Simulation summary

RuAlO3 (space group P2_1/c) by r2SCAN → E_form -2.10 eV/atom
claudetite (arsenious oxide), (010) facet by r2SCAN+rVV10 → IP 6.27 eV